Calculated properties

1. LiMnPO5 in P-1, triclinic, Si_P center, 1-in-4 replacement: optPBE-vdW (remark: doubtful: it includes the strain energy of another functional's geometry) substitution energy 0.34 eV
2. SrCaWO5 in P1, triclinic: MACE-MPA-0 (machine-learned potential) bulk modulus 63 GPa
3. Mg3ZnO4 in Cm, (010) surface, 6.6 Å film: HISS (remark: doubtful: it includes the strain energy of another functional's geometry) surface energy 1.41 J/m2
4. Y2Co2In in C2/c, monoclinic: r2SCAN density 6.697 g/cm³, mean distance to the nearest neighbour 2.591 Å, lattice constant a 9.841 Å, lattice constant b 5.499 Å, lattice constant c 7.771 Å, β of the conventional cell 104.5 °